K2TaNbO6 [R3m, No. 160], 2/2 superlattice / PBEsol (remark: doubtful) / hole conductivity effective mass (directional harmonic mean): 1.469 m_0
YGaSiGe [P4/mmm], 1 + 1 superlattice / r2SCAN / electronic density of states near the Fermi level (within about 0.4 eV): 0.372 states/eV per atom
TaW2 [Fd-3m, No. 227] / MS-PBEl / V/N: 17.1 Å^3/atom
Ti2Ru3Bi2 [R3m, No. 160] / MVS / hole conductivity effective mass (directional harmonic mean): 0.488 m_0
Ba4SbBiO [I4mm, No. 107] / HSE06 / theoretical bandgap energy: 1.17 eV
Ca4CdSnPb [R-3m, No. 166], 2/2 superlattice / r2SCAN+rVV10 (remark: doubtful: it includes the strain energy of another functional's geometry) / ΔE_f: -0.62 eV/atom
La4Au3Ga [Pmm2, No. 25] / PBEsol / electronic density of states near the Fermi level (within about 0.4 eV): 0.989 states/eV per atom
ordered Hf0.5Ti0.5Ag [P21/m, No. 11], 4/4 superlattice / r2SCAN / electronic density of states near the Fermi level (within about 0.4 eV): 0.545 states/eV per atom
Zn2C [Fm-3m, No. 225] / SevenNet-l3i5 (machine-learned potential) / K_0: 138 GPa
YScTa2Ir4Sb4 [Pm, No. 6], 1/1 superlattice / PET-MAD-S 1.6 (machine-learned potential) / ΔE_f: -0.83 eV/atom
HfZrTiRuN4 [Pm, No. 6], 2/2 superlattice / r2SCAN / density: 9.199 g/cm^3 / mean nearest-neighbor separation: 2.150 Å / lattice parameter a: 5.165 Å / unit-cell parameter b: 3.210 Å / lattice parameter c: 10.40 Å / cell angle beta (conventional cell): 96.27 degrees
AmI3 [P63/m, No. 176] / PBEsol+U / maximum spin magnetic moment on a single atom: 6.320 μB
Mg2TiNb2In [Cm, No. 8], 2/2 superlattice / PBEsol / ΔE_f: 0.11 eV/atom
Sr3Pb3N2Bi2 [P-6m2, No. 187], 1/1 superlattice / PET-OMAD-S (machine-learned potential) / K_0: 37 GPa
ordered InSb0.5As0.5 [P4/mmm, No. 123], 3/3 superlattice / r2SCAN / K_0: 61 GPa
LaPt2Ga2 [P4/nmm] / PBEsol / V/N: 19.1 Å^3/atom